Task: estimate the r²SCAN+rVV10 result for Mn₂P₂S₃Se₃ (R3) ((0001) plane strained biaxially by -0.5%).
Answer: ε_⊥ (normal to the (0001) plane) 0.239 %

Task: estimate the r²SCAN+D3(BJ) result for SnGeSe₄ (P3̄m1) ((0001) plane strained biaxially by +2%).
Answer: ε_⊥ (normal to the (0001) plane) -1.851 %

Task: estimate the PBE result for MgZn7S8 (P3m1) (+2% biaxial strain in the (0001) plane).
Answer: ε_⊥ (normal to the (0001) plane) -1.222 %

Task: estimate the PBE result for Hf₃Zr₂N₅ (R3̄m) ((0001) plane strained biaxially by -2%).
Answer: ε_⊥ (normal to the (0001) plane) 1.755 %

Task: estimate the PBEsol result for hcp Fe (P63/mmc) (+1% biaxial strain in the (0001) plane).
Answer: ε_⊥ (normal to the (0001) plane) -0.519 %

Q: What does PBEsol give for Sr3GeS (P3m1) (+3% biaxial strain in the (0001) plane)?
A: The ε_⊥ (normal to the (0001) plane) is 1.672 %.

Task: estimate the LDA result for GeSi₇ (R3m) ((0001) plane strained biaxially by -2%).
Answer: ε_⊥ (normal to the (0001) plane) 0.925 %

Task: estimate the PBE result for CdHgSTe (R3m) (+3% biaxial strain in the (0001) plane).
Answer: ε_⊥ (normal to the (0001) plane) -2.212 %

Q: What does PBE give for CdNiSe2 (R3m) (-0.8% biaxial strain in the (0001) plane)?
A: The ε_⊥ (normal to the (0001) plane) is 0.759 %.

Task: estimate the PBEsol result for In3Ga4P7 (R3m) (-1.5% biaxial strain in the (0001) plane).
Answer: ε_⊥ (normal to the (0001) plane) 0.793 %

Task: estimate the PBE+D3(BJ) result for InGaSeTe (R3m) ((0001) plane strained biaxially by +1.2%).
Answer: ε_⊥ (normal to the (0001) plane) -0.865 %

Q: What does PBE give for wurtzite MgTe (P6₃mc) ((0001) plane strained biaxially by -1%)?
A: The ε_⊥ (normal to the (0001) plane) is 0.833 %.

Q: What does PBE give for 21R-SiC ((0001) plane strained biaxially by -1.6%)?
A: The ε_⊥ (normal to the (0001) plane) is 0.318 %.

Task: estimate the PBEsol result for HfZrTiN₃ (P3m1) ((0001) plane strained biaxially by +0.75%).
Answer: ε_⊥ (normal to the (0001) plane) -0.624 %

Q: What does PBEsol give for CdMnSSe (R3m) ((0001) plane strained biaxially by +2%)?
A: The ε_⊥ (normal to the (0001) plane) is -1.904 %.

Task: estimate the r²SCAN+D3(BJ) result for Al8Te4Se3S (P3m1) (-3.6% biaxial strain in the (0001) plane).
Answer: ε_⊥ (normal to the (0001) plane) 1.946 %

Q: What does r2SCAN give for KMgNiO₆I (P312) ((0001) plane strained biaxially by +1.2%)?
A: The ε_⊥ (normal to the (0001) plane) is -0.257 %.

Q: What does r2SCAN give for InGaO₃ (R3̄) ((0001) plane strained biaxially by -0.5%)?
A: The ε_⊥ (normal to the (0001) plane) is 0.447 %.

Task: estimate the r2SCAN result for Ti₂CN (R3̄m) ((0001) plane strained biaxially by +2%).
Answer: ε_⊥ (normal to the (0001) plane) -1.016 %

Task: estimate the rev-vdW-DF2 result for graphite (C) (P6₃/mmc) ((0001) plane strained biaxially by +0.5%).
Answer: ε_⊥ (normal to the (0001) plane) 0.099 %

Task: estimate the PBEsol result for MnFe2Ni9 (P-3m1) (+1.5% biaxial strain in the (0001) plane).
Answer: ε_⊥ (normal to the (0001) plane) -0.836 %

Q: What does PBE give for WSiC₂ (P6₃mc) ((0001) plane strained biaxially by +1.5%)?
A: The ε_⊥ (normal to the (0001) plane) is -0.818 %.

Task: estimate the PBE+D3(BJ) result for WMoSe₂Te₂ (P3m1) ((0001) plane strained biaxially by -1.5%).
Answer: ε_⊥ (normal to the (0001) plane) 0.637 %

Q: What does PBE give for Hf₃CN₂ (P3̄m1) ((0001) plane strained biaxially by -0.8%)?
A: The ε_⊥ (normal to the (0001) plane) is 0.524 %.

Q: What does PBEsol give for YSc (P-6m2) (+1.2% biaxial strain in the (0001) plane)?
A: The ε_⊥ (normal to the (0001) plane) is -0.668 %.

Task: estimate the PBEsol result for Hf₂Ti₂C₃N (R3̄m) ((0001) plane strained biaxially by +2%).
Answer: ε_⊥ (normal to the (0001) plane) -1.017 %

Q: What does PBEsol give for InGa₂N₃ (P3m1) ((0001) plane strained biaxially by +1%)?
A: The ε_⊥ (normal to the (0001) plane) is -0.555 %.

Q: What does PBEsol give for Na₃LiS₄ (P3̄m1) ((0001) plane strained biaxially by -1.2%)?
A: The ε_⊥ (normal to the (0001) plane) is 0.403 %.

Task: estimate the PBE result for InSc₃O₆ (R3) ((0001) plane strained biaxially by +2%).
Answer: ε_⊥ (normal to the (0001) plane) -1.765 %

Task: estimate the r2SCAN result for CaPb2 (P63/mmc) (-1% biaxial strain in the (0001) plane).
Answer: ε_⊥ (normal to the (0001) plane) 0.646 %

Q: What does r2SCAN give for TiNbAlC (P-6m2) (+0.8% biaxial strain in the (0001) plane)?
A: The ε_⊥ (normal to the (0001) plane) is -0.521 %.

Q: What does PBE give for Sn7Si5 (P3m1) (-2% biaxial strain in the (0001) plane)?
A: The ε_⊥ (normal to the (0001) plane) is 1.266 %.